r²SCAN predicts that Cs4TlBr5 (I4) (-0.5% biaxial strain in the (001) plane) has an average volume per atom of 46.2 Å3/atom. GGA-PBEsol predicts that BaRhO6I (P312) (+2.25% [11-20]/[0001] shear strain) (remark: without LO-TO splitting) has a highest phonon wavenumber at q = 0 (without LO–TO splitting) of 650 cm⁻¹. PET-MAD-S 1.6+D3(BJ) (machine-learned potential) gives K5H4Br (Immm) an average volume per atom of 25.5 Å3/atom. PET-MAD-S 1.6 (machine-learned potential) gives Hf2TiCN (R3m) a lowest optical-branch frequency at the BZ center (negative for an imaginary mode) of 105.0 cm⁻¹.